DFT results

Task: estimate the DFT (r2SCAN) result for a defect pair of Ga on the Hf site and W on the Hf site (GaHf–WHf) in HfZrO₄ (HZO) [Pc] (ordered alloy structure) (remark: some electrons of Ga_Hf–W_Hf(-7) may be the host's own; Ga_Hf–W_Hf(-7) may not be converged; the host may rearrange around Ga_Hf–W_Hf(-7); some electrons of Ga_Hf(-3) may be the host's own; the host may rearrange around Ga_Hf(-3); some electrons of W_Hf(-4) may be the host's own; a level of Ga_Hf–W_Hf may be missing).
Answer: pairing energy ((Ga(Hf)-W(Hf)) (q = -7) from Ga(Hf) (q = -3) + W(Hf) (q = -4), positive means attraction) -0.35 eV